First-principles data

Compound; Case; Functional; Remark; Trap energy ET − EV for the 0/-1 transition, with EV of 4H-SiC [eV]
C on Si's site near the interface of nitrided SiO2 on the polar faces of 4H-SiC; 1.1 Å into the 4H-SiC from interface 2, the C face, (000-1), of 4H-SiC against nitrided SiO2, at a site bonded to 2 C + 2 N; HISS; "one site in one model; includes a wider rearrangement of the stack; the same calculation in HSE06 missed its lab check"; 1.80